Simulation summary

At the DFT (r2SCAN) level, monoclinic AlBa2Ge (P2_1/m) shows a second-order elastic constant C46 of 6.4 GPa. At the DFT (r2SCAN) level, hexagonal Sc5Te3 (P6_3/mcm) shows a second-order elastic constant C11 of 126 GPa, a second-order elastic constant C12 of 68.3 GPa, a second-order elastic constant C13 of 32.7 GPa, a second-order elastic constant C33 of 150 GPa and a second-order elastic constant C44 of 22.6 GPa. According to DFT (r2SCAN), Pt5Cu3 (R-3m) has a second-order elastic constant C11 of 381 GPa, a second-order elastic constant C12 of 166 GPa, a second-order elastic constant C13 of 160 GPa, a second-order elastic constant C33 of 359 GPa, a second-order elastic constant C44 of 69.3 GPa and a second-order elastic constant C14 of 22.8 GPa. At the DFT (r2SCAN) level, MnFeSi2 (P21) shows a second-order elastic constant C11 of 359 GPa, a second-order elastic constant C12 of 114 GPa, a second-order elastic constant C13 of 104 GPa, a second-order elastic constant C22 of 363 GPa, a second-order elastic constant C23 of 106 GPa and a second-order elastic constant C33 of 368 GPa.